We ran r2SCAN+rVV10 on NbAl2C3 [R-3m] and found that its volume is 11.8 Å³/atom.
When Fe7Co3Al10 [P4/mmm] is calculated with r2SCAN meta-GGA, the theoretical band gap is 0.00 eV.
We ran r2SCAN+rVV10 on SrMoAs2 [I-42d] and found that its volume is 26.6 Å³/atom.
When GaSn2Sb [P-421m] is calculated with r2SCAN+rVV10, the energy of formation is -0.07 eV/atom.